Q: What does B2GP-PLYP-D3(BJ)//ωB97X-D3(BJ) give for the gas-phase dissociative electron attachment e⁻ + Ti(SH)4 → Ti(SH)3⁻ + SH (remark: not checked against measurements)?
A: The minimum energy thermochemically required for the reaction at 0 K is 1.63 eV.

Task: estimate the PBE0-D3(BJ)//ωB97X-D3(BJ) result for the gas-phase ion-pair formation e⁻ + AuMe(NH3) → Au(NH3)⁺ + CH3⁻ + e⁻ (remark: not checked against measurements).
Answer: minimum energy thermochemically required for the reaction at 0 K 10.15 eV

Q: What does PBE0-D3(BJ)//ωB97X-D3(BJ) give for the dissociative attachment process e + Zr(GeH<sub>3</sub>)Cl<sub>3</sub> → Cl⁻ + Zr(GeH<sub>3</sub>)Cl<sub>2</sub> in the gas phase (remark: not checked against measurements)?
A: The minimum energy thermochemically required for the reaction at 0 K is 1.55 eV.

Q: What does ωB97M-V//ωB97X-D3(BJ) give for the gas-phase dissociative electron attachment e⁻ + Nb(NtBu)F → NbF⁻ + NtBu (remark: not checked against measurements; a ground state's spin is unsure)?
A: The minimum energy thermochemically required for the reaction at 0 K is 4.29 eV.

Task: estimate the PBE0-D3(BJ)//ωB97X-D3(BJ) result for the gas-phase dissociative ionization e⁻ + ZrCl2Br2 → ZrCl2Br + Br⁺ + 2 e⁻ (remark: not checked against measurements).
Answer: minimum energy thermochemically required for the reaction at 0 K 15.95 eV

Task: estimate the r2SCAN-D4//ωB97X-D3(BJ) result for the gas-phase dissociative electron attachment e⁻ + MoCl3(PMe3)2 → MoCl2(PMe3)2 + Cl⁻ (remark: not checked against measurements; a ground state's spin is unsure).
Answer: minimum energy thermochemically required for the reaction at 0 K 0.20 eV

Task: estimate the ωB97M-V//ωB97X-D3(BJ) result for ion-pair production in the gas phase (e + MoCl<sub>3</sub>I → MoCl<sub>3</sub>⁺ + I⁻ + e) (remark: not checked against measurements).
Answer: minimum energy thermochemically required for the reaction at 0 K 8.10 eV

Q: What does CCSD(T)//ωB97X-D3(BJ) give for the gas-phase dissociative electron attachment e⁻ + SiI → Si + I⁻ (remark: not checked against measurements)?
A: The minimum energy thermochemically required for the reaction at 0 K is 0.01 eV.

Q: What does CCSD(T)//ωB97X-D3(BJ) give for ion-pair production in the gas phase (e + C<sub>4</sub>H<sub>2</sub> → CHCCC⁺ + H⁻ + e) (parent molecule: butadiyne) (remark: not checked against measurements)?
A: The minimum energy thermochemically required for the reaction at 0 K is 15.12 eV.

Q: What does r2SCAN-D4//ωB97X-D3(BJ) give for ion-pair production in the gas phase (e + GaClBr → GaCl⁺ + Br⁻ + e) (remark: not checked against measurements)?
A: The minimum energy thermochemically required for the reaction at 0 K is 8.25 eV.

Task: estimate the r2SCAN-D4//ωB97X-D3(BJ) result for the gas-phase dissociative electron attachment e⁻ + CuCl(NMe3) → CuCl⁻ + NMe3 (remark: not checked against measurements).
Answer: minimum energy thermochemically required for the reaction at 0 K 0.53 eV

Task: estimate the ωB97M-V//ωB97X-D3(BJ) result for the gas-phase ion-pair formation e⁻ + B(iPr)Cl2 → BCl2⁻ + iPr⁺ + e⁻ (remark: not checked against measurements).
Answer: minimum energy thermochemically required for the reaction at 0 K 10.10 eV

Q: What does B2GP-PLYP-D3(BJ)//ωB97X-D3(BJ) give for the gas-phase dissociative ionization e⁻ + Et2S2 → CH3CH2SSCH2CH2⁺ (rearranged) + H + 2 e⁻ (parent molecule: diethyl disulfide) (remark: not checked against measurements)?
A: The minimum energy thermochemically required for the reaction at 0 K is 10.36 eV.

Task: estimate the B2GP-PLYP-D3(BJ)//ωB97X-D3(BJ) result for the CO⁺ + AgCl + 2e⁻ fragmentation channel of gas-phase AgCl(CO) under electron impact (remark: not checked against measurements).
Answer: minimum energy thermochemically required for the reaction at 0 K 15.20 eV

Task: estimate the ωB97M-V//ωB97X-D3(BJ) result for the gas-phase ion-pair formation e⁻ + Hf(vinyl)(OMe)3 → Hf(OMe)3⁺ + C2H3⁻ + e⁻ (remark: not checked against measurements).
Answer: minimum energy thermochemically required for the reaction at 0 K 9.02 eV

Task: estimate the ωB97M-V//ωB97X-D3(BJ) result for the gas-phase dissociative ionization e⁻ + TaH2Cl2 → TaH2Cl⁺ + Cl + 2 e⁻ (remark: not checked against measurements).
Answer: minimum energy thermochemically required for the reaction at 0 K 12.79 eV

Q: What does B2GP-PLYP-D3(BJ)//ωB97X-D3(BJ) give for the gas-phase dissociative ionization e⁻ + GaMe2Et → GaMeEt⁺ + CH3 + 2 e⁻ (remark: not checked against measurements)?
A: The minimum energy thermochemically required for the reaction at 0 K is 8.95 eV.

Q: What does ωB97M-V//ωB97X-D3(BJ) give for the gas-phase ion-pair formation e⁻ + MoO2Cl2(OMe2) → MoO2Cl(OMe2)⁺ + Cl⁻ + e⁻ (remark: not checked against measurements)?
A: The minimum energy thermochemically required for the reaction at 0 K is 7.11 eV.

Task: estimate the B2GP-PLYP-D3(BJ)//ωB97X-D3(BJ) result for the gas-phase dissociative ionization e⁻ + GaMe2(iPr) → GaMe2 + iPr⁺ + 2 e⁻ (remark: not checked against measurements).
Answer: minimum energy thermochemically required for the reaction at 0 K 10.14 eV

Task: estimate the B2GP-PLYP-D3(BJ)//ωB97X-D3(BJ) result for the gas-phase dissociative ionization e⁻ + GeF2(NH2) → GeF(NH2) + F⁺ + 2 e⁻ (remark: not checked against measurements).
Answer: minimum energy thermochemically required for the reaction at 0 K 20.48 eV

Task: estimate the PBE0-D3(BJ)//ωB97X-D3(BJ) result for the gas-phase dissociative ionization e⁻ + SnMe3(OCH2CF3) → SnMe3⁺ + OCH2CF3 + 2 e⁻ (remark: not checked against measurements).
Answer: minimum energy thermochemically required for the reaction at 0 K 9.85 eV

Task: estimate the CCSD(T)//ωB97X-D3(BJ) result for the dissociative (e,2e) reaction of gas-phase GeBr<sub>3</sub>I leading to neutral GeBr<sub>2</sub>I and the Br⁺ ion (remark: not checked against measurements).
Answer: minimum energy thermochemically required for the reaction at 0 K 14.69 eV

Task: estimate the r2SCAN-D4//ωB97X-D3(BJ) result for the gas-phase ion-pair process e⁻ + Co(SiH<sub>3</sub>)(CO)<sub>3</sub> → Co(CO)<sub>3</sub>⁺ + SiH<sub>3</sub>⁻ + e⁻ (remark: not checked against measurements; the double hybrid and the other functionals disagree).
Answer: minimum energy thermochemically required for the reaction at 0 K 8.85 eV

Q: What does r2SCAN-D4//ωB97X-D3(BJ) give for the gas-phase dissociative electron attachment e⁻ + Mo(CO)4(CNMe) → Mo(CO)3(CNMe)⁻ + CO (CNMe: methyl isocyanide) (remark: not checked against measurements)?
A: The minimum energy thermochemically required for the reaction at 0 K is 0.29 eV.

Task: estimate the PBE0-D3(BJ)//ωB97X-D3(BJ) result for ion-pair production in the gas phase (e + TeO<sub>3</sub> → TeO<sub>2</sub>⁺ + O⁻ + e) (remark: not checked against measurements).
Answer: minimum energy thermochemically required for the reaction at 0 K 11.05 eV

Task: estimate the ωB97M-V//ωB97X-D3(BJ) result for the gas-phase dissociative ionization e⁻ + CuCp(C2Me2) → CuCp + MeC≡CMe⁺ + 2 e⁻ (C2Me2: 2-butyne) (remark: not checked against measurements).
Answer: minimum energy thermochemically required for the reaction at 0 K 10.79 eV

Q: What does r2SCAN-D4//ωB97X-D3(BJ) give for the gas-phase dissociative electron attachment e⁻ + Rh(thd) → Rh + thd⁻ (thd: 2,2,6,6-tetramethyl-3,5-heptanedionato) (remark: not checked against measurements; a ground state's spin is unsure; an atom's spin-orbit lowering may be too small)?
A: The minimum energy thermochemically required for the reaction at 0 K is 0.67 eV.

Task: estimate the r2SCAN-D4//ωB97X-D3(BJ) result for the gas-phase dissociative ionization e⁻ + GeH(NMe2) → GeH + NMe2⁺ + 2 e⁻ (remark: not checked against measurements; a ground state's spin is unsure; the ion is taken intact, though it has a lower isomer).
Answer: minimum energy thermochemically required for the reaction at 0 K 11.80 eV

Q: What does CCSD(T)//ωB97X-D3(BJ) give for the gas-phase dissociative electron attachment e⁻ + Zn(SMe) → Zn + SMe⁻ (remark: not checked against measurements)?
A: The minimum energy thermochemically required for the reaction at 0 K is -0.85 eV.

Task: estimate the CCSD(T)//ωB97X-D3(BJ) result for ion-pair production in the gas phase (e + MgClBr → MgBr⁺ + Cl⁻ + e) (remark: not checked against measurements).
Answer: minimum energy thermochemically required for the reaction at 0 K 8.81 eV

Task: estimate the ωB97M-V//ωB97X-D3(BJ) result for electron attachment to an isolated IrCl3(NH2) molecule with dissociation into neutral IrCl3 and the NH2⁻ anion (remark: not checked against measurements).
Answer: minimum energy thermochemically required for the reaction at 0 K 1.86 eV

Task: estimate the PBE0-D3(BJ)//ωB97X-D3(BJ) result for the gas-phase dissociative ionization e⁻ + NbOF2 → NbOF + F⁺ + 2 e⁻ (remark: not checked against measurements).
Answer: minimum energy thermochemically required for the reaction at 0 K 23.65 eV